DFT results

Formula & Space group & Case & Theory & Density of states within about 0.4 eV of the Fermi level [states/eV per atom] \\
\hline
Mg2Ni & P6222 & at 20 GPa & WC & 0.423 \\
HfN$_3$Zr$_2$ & C2/m & - & PBE+rVV10L & 0.307 \\